Computed values

Within HSE06 on r²SCAN geometries, an In atom (bonded to 6 O at 2.12 to 2.40 Å) in amorphous 10:1:1 indium-gallium-zinc oxide (non-defective cell, melt-quench realization 4) (remark: such values missed their lab check, which had only other elements; a learned potential made the glass) is found to have a quadrupole coupling C_Q of ¹¹⁵In of -198 MHz.
The C–H complex (C_O–H_i) in monoclinic ZrO2 (#14) (charge 0, spin 1/2, on the O site with 3 Zr at a mean 2.09 Å, about C1 symmetry, nucleus: C with 1 H at 1.10 Å and 3 Zr at 2.20 to 2.33 Å, part of the defect and with the most spin) was studied in PBEsol on HSE06 geometries (remark: this charge is never the stable one), where its isotropic ¹³C hyperfine coupling a equals 45.3 MHz, its axial ¹³C hyperfine coupling b (A∥ = a + 2b) equals 57.5 MHz and its net spin on the atom (in its Voronoi cell) equals 0.630 electrons.
Within HSE06 on r²SCAN geometries, an O atom (bonded to 3 In; 3.92 Å from the defect) at an O vacancy (charge 0; the missing O was bonded to 4 In; nearest metals In at 1.9 Å, In at 2.1 Å, In at 2.3 Å, In at 3.0 Å and Ga at 3.2 Å) in amorphous indium-gallium oxide (3:1 In:Ga) (remark: such values missed their lab check; a learned potential made the glass; it may ionize in a larger cell) is found to have a quadrupole coupling C_Q of ¹⁷O of 4.16 MHz.
Within r2SCAN, a Pd atom occupying a Si lattice site in quartz (SiO2) (#154) (total magnetic moment 2 μB for q = 0 and 1 μB for q = -1, metastable configuration at q = 0) (remark: a lower state was found; such values missed their lab check) is found to have an emission width at 0 K (electron capture at charge 0) of 0.53 eV and an emission width at 0 K (hole capture at charge -1) of 0.52 eV.
Within r²SCAN ΔSCF on r²SCAN+rVV10 geometries, a surface O atom (bonded to H and 2 Hf, and to Hf of the adsorbate; 0.5 Å below the adsorbate-free surface's top heavy atom) beside reacted HfI4 (split into HfI3 (on Hf and O) and I (on Hf)) on hydroxylated m-HfO2(-111) with terminal and bridging OH coverages of 2.3 and 2.3 nm⁻² (at a coverage of 0.76/nm²) (remark: its lab check passed, but had no case like this; other products may be lower) is found to have a core-level O 1s binding energy (from the vacuum level of the adsorbate-free surface, calibrated to one measured line) of 537.44 eV, a core-level O 1s binding-energy shift (relative to the substrate's own line) of 2.23 eV, an initial-state part of the O 1s shift (relative to the substrate's own line) of 1.50 eV and a final-state (screening) part of the O 1s shift (relative to the substrate's own line) of 0.73 eV.
An As atom occupying a Si lattice site in β-Si3N4 (charge state +1, free-carrier scattering neglected, defect concentration 1 × 10²⁰ cm⁻³, directionally averaged) was studied in PBEsol (partly with r²SCAN force constants) + T-matrix and Boltzmann transport (remark: the same calculation in r2SCAN missed its lab check on dopants that give free carriers; this method makes the pure crystal's conductivity far too high), where its lattice thermal conductivity at 300 K (with only the defect's mass change) equals 100 W/(m K).
Si_Hf at the head-to-tail 90° (011) DW in o-HfO2 (Pca21) (twin with axes permuted to (a,c,b), O remaining in its tetrahedral cation cage as the wall advances, one defect of charge 0 per 74 Å² of wall, located at (0, 0, 0) in the nonpolar parent cell) was studied in PBEsol on r²SCAN+rVV10 geometries (remark: not checked against measurements), where its barrier for the same area of wall without the defect equals 0.079 eV.
the Σ19 (331)[1-10] symmetric tilt grain boundary in fluorite CoSi2 was studied in r2SCAN, where its shortest Co-Co distance equals 2.71 Å, its shortest Co-Si distance equals 2.22 Å and its shortest Si-Si distance equals 2.33 Å.
Within optB88-vdW//r²SCAN+rVV10, the reaction Mo(CO)6 → Mo(CO)6* (between the inhibitors) at a full inhibitor layer of butylamine (bound by BuNH2 → C4H10N* + ½ H2; 5.9 per nm²), less one molecule per cell, on bare Mo(110) surface (lateral cell area: 1.54 nm²) (remark: not checked against measurements) is found to have a reaction energy (from the separated reactants to the adsorbed products) of -2.60 eV.
Within PBE0-D3(BJ)//ωB97X-D3(BJ), the gas-phase electron–CH3CF2CH3 collision process yielding the CH3CFCH3⁺ fragment ion, a neutral F atom and 2 free electrons (parent molecule: 2,2-difluoropropane) is found to have a thermochemical threshold energy at 0 K of 12.13 eV.
the reaction CH2* → CH* + H* on Si-terminated hexagonal MoSi2(10-11) was studied in harmonic transition-state theory on rev-vdW-DF2 (remark: this method missed its lab check on barriers), where its log10 of the forward rate constant in s⁻¹ (200 °C) equals 5.8, its log10 of the forward rate constant in s⁻¹ (300 °C) equals 7.1, its log10 of the forward rate constant in s⁻¹ (400 °C) equals 8.0 and its log10 of the backward rate constant in s⁻¹ (300 °C, per site at unit coverages) equals 7.4.
A vacant Zn site in wurtzite ZnO (#186) (charge -2, atom: Zn with 4 O at 1.88 to 2.02 Å, 3.2 Å from the defect) was studied in r²SCAN ΔSCF (remark: such values missed their lab check, which had only other elements), where its core-level Zn 2p binding-energy shift (relative to the perfect crystal) equals -1.01 eV, its initial-state part of the Zn 2p shift (relative to the perfect crystal) equals -0.99 eV and its final-state (screening) part of the Zn 2p shift (relative to the perfect crystal) equals -0.02 eV.